First-principles data

Crystal & Symmetry & Case & Method & Remark & Result & experiment \\
\hline
TeSe$_{3}$ & #229 & - & LAK & - & V/N 25.8 Å³ per atom & - \\
(110)-oriented CsRbFCl surface & #99 & 9.5 Å thick film & HSE03 & - & computed bandgap energy 5.61 eV & - \\
Au$_{2}$AlGa$_{3}$ & #224 & - & GGA-PBE & - & V/N 19.6 Å³ per atom & - \\
SiGe & #194 & neutral germanium on the silicon site (Ge$_{\mathrm{Si}}$), 32-atom supercell, Ge-rich conditions & r²SCAN & doubtful: it includes the strain energy of another functional's geometry & defect formation enthalpy ΔH$_{f}$ 0.06 eV & - \\
(001)-oriented pyrite-type palladium diantimonide surface & - & 6.5 Å thick film & rev-vdW-DF2 & doubtful: it includes the strain energy of another functional's geometry & γ$_{surf}$ 0.89 J m-2 & - \\
Ni$_{2}$TlS$_{2}$ & - & (101) film, film thickness ~7 Å & LDA & - & work function 5.07 eV & - \\
(0001)-oriented alpha-quartz silicon(IV) oxide surface & #154 & 7.3 Å thick film & HSE06@PBE & - & conduction band minimum below the vacuum level 4.34 eV & SiO2 (phase not stated): electron affinity = 0.9 eV \\
BiSb$_{3}$Se$_{4}$Te$_{2}$ & #6 & - & SCAN & - & m$_{e}$* 0.12 m_e & - \\
C54 TiSi2 & Fddd & (100) surface, 3.6 Å film & WC & doubtful: it includes the strain energy of another functional's geometry & γ$_{surf}$ 2.25 J m-2 & - \\
Mo$_{2}$ZrTi$_{2}$N$_{5}$ & #12 & - & r²SCAN & - & mean density of states in a window of roughly ±0.4 eV centred on E$_{F}$ 0.414 states/eV per atom & - \\
α-trisilicon tetranitride & #159 & carbon at the nitrogen position (C$_{\mathrm{N}}$) (site 2 of 4), 1 out of 16 & mBJ & - & total spin moment per cell 1 μ_B; maximum local spin moment 0.417 μ_B & - \\
(010)-oriented Ta$_{2}$W$_{2}$Mo surface & #42 & 9.1 Å thick film & GGA-PBEsol & doubtful & mean density of states in a window of roughly ±0.2 eV centred on E$_{F}$ 0.714 states/eV per atom & - \\